Computed values

| crystal | space group | case | functional | result |
|---|---|---|---|---|
| K4Ag2AsBi | Amm2 | -1.5% biaxial strain in the (001) plane | PBEsol | strain energy 1.506 meV atom⁻¹; average in-plane stress (σ_xx + σ_yy)/2 (tensile > 0) -0.500 GPa |
| W2MoS5Se | - | 2D sheet, uniaxial ε = -0.5% along the shortest lattice translation | CHGNet 0.3.0 (machine-learned potential) | strain energy 0.159 meV atom⁻¹; in-plane uniaxial stress (+ tensile, − compressive) -0.342 N/m |